First-principles data

monoclinic ZrSi3O8 [#12]; SevenNet-l3i5+D3(BJ) (machine-learned potential); V/N 9.0 Å³ per atom
trigonal TaVN2 [#156]; PBEsol; V/N 11.2 Å³ per atom